First-principles data

When gaseous TeH(hmds)⁺ (doublet, cation of: (bis(trimethylsilyl)amido)hydridotellurium) is calculated with ωB97X-D3(BJ), the Hirshfeld charge on the Te atom is 0.57 e, the Hirshfeld charge on the lone H on the central Te is 0.05 e, the Hirshfeld charge on the bis(trimethylsilyl)amido ligand is 0.39 e, the Hirshfeld spin population on the Te atom is 0.57, the Hirshfeld spin population on the lone H on the central Te is 0.01 and the Hirshfeld spin population on the bis(trimethylsilyl)amido ligand is 0.42.